Simulation summary

PET-OMat-S (machine-learned potential) gives InGaPAs (space group Pm) (+3% biaxial strain in the (100) plane) a strain energy per atom of 17.22 meV per atom and an average of the two in-plane principal stresses (tension taken as positive) of 3.499 GPa.
rigid-ion Morse (force field) gives Si$_2$GeO$_6$ (space group #5) ((010)-plane biaxial strain: +1.6%) a strain energy per atom of 1.887 meV per atom and an average of the two in-plane principal stresses (tension taken as positive) of 1.338 GPa.